First-principles data

We ran r²SCAN+rVV10 on a top Sn atom (originally bonded to 5 O) carrying 1 tfac (the surface has 1 H on its O atoms; tfac = trifluoroacetylacetonate) on clean rutile SnO2(110) surface (cell area 1.29 nm²) (remark: sensitive to the slab's thickness) and found that its Bader charge on Sn is 2.63 e, its total net charge on the ligands (Bader) is -0.71 e, its outward atomic displacement of Sn is 0.11 angstrom, its shortest bond length between the Sn atom and the surface is 2.04 angstrom and its number of remaining Sn–surface bonds is 5.

We ran r²SCAN+rVV10 on a top Sn atom (originally bonded to 6 F) carrying 2 Cl (the surface has 2 F fewer) on SnF4(001) (1.65 nm² cell) (remark: a state may be metastable) and found that its Bader charge on Sn is 2.55 e, its total net charge on the ligands (Bader) is -0.93 e, its outward atomic displacement of Sn is 0.47 angstrom, its shortest bond length between the Sn atom and the surface is 2.07 angstrom and its number of remaining Sn–surface bonds is 4.